Computed values

Pd4Ag3 [C2/m, No. 12]
functional: r²SCAN
net magnetic moment: 0.00 μB/atom

Li2Cr3TiO8 [R-3m, No. 166]
functional: r²SCAN+U
remark: the magnetic order is undecided
net magnetic moment: 0.57 μB/atom

ThSi2-type yttrium disilicide
functional: r²SCAN+rVV10
net magnetic moment: 0.00 μB/atom

Pb7Bi [Fm-3m]
functional: r²SCAN+rVV10
net magnetic moment: 0.00 μB/atom

DyHf4N6 [C2/m, No. 12]
functional: r²SCAN
remark: 4f moments left out
net magnetic moment: 0.00 μB/atom

Li9CaMg3 [C2/m]
functional: r²SCAN
net magnetic moment: 0.00 μB/atom

GdPdAl [Pnma, No. 62]
functional: r²SCAN
net magnetic moment: 0.00 μB/atom

AgCuF3 [P21/c, No. 14]
functional: r²SCAN+U+rVV10
net magnetic moment: 0.00 μB/atom

TaNb2O6 [P42/mnm]
functional: HSE06
net magnetic moment: 0.11 μB/atom

BiSbTeSe2 [R3m, No. 160]
functional: rev-vdW-DF2
net magnetic moment: 0.00 μB/atom

Mg5Tc2 [P63/mmc, No. 194]
functional: r²SCAN
net magnetic moment: 0.00 μB/atom

LiCr(CO3)2 [R-3, No. 148]
functional: r²SCAN+U
remark: the magnetic order is undecided
net magnetic moment: 0.30 μB/atom

Sc6NiTe2 [P-62m, No. 189]
functional: r²SCAN
remark: the magnetic order is undecided
net magnetic moment: 0.08 μB/atom

TmYO2(O2) [Cm]
functional: r²SCAN
remark: 4f moments left out
net magnetic moment: 0.00 μB/atom

Mn5SnCl12 [C2/m, No. 12]
functional: r²SCAN+U+rVV10
remark: the magnetic order is undecided
net magnetic moment: 0.28 μB/atom

ordered Mg0.8Zn0.2O [I4/m, No. 87]
functional: r²SCAN+rVV10
net magnetic moment: 0.00 μB/atom